{"formula": "NiAg", "sg": "#51", "xc": "MACE-MPA-0 (machine-learned potential)", "bulk modulus B [GPa]": 114}
{"formula": "Y3Co3Sn", "sg": "#63", "xc": "r2SCAN", "bulk modulus B [GPa]": 78}
{"formula": "CuCoCl3Br", "sg": "#1", "xc": "PET-OMat-S (machine-learned potential)", "bulk modulus B [GPa]": 6}
{"formula": "CoNi3", "sg": "I4/mmm", "xc": "r2SCAN", "bulk modulus B [GPa]": 221}
{"formula": "Ba2Cu2Cd2Te5", "sg": "#12", "xc": "PBEsol", "bulk modulus B [GPa]": 32}
{"formula": "Ti2Ir4Ni2B", "sg": "#139", "xc": "r2SCAN", "bulk modulus B [GPa]": 272}
{"formula": "C8H6S2", "sg": "#14", "xc": "rVV10", "bulk modulus B [GPa]": 13}
{"formula": "ordered Si0.5Sn0.5", "sg": "#186", "xc": "LDA", "bulk modulus B [GPa]": 66}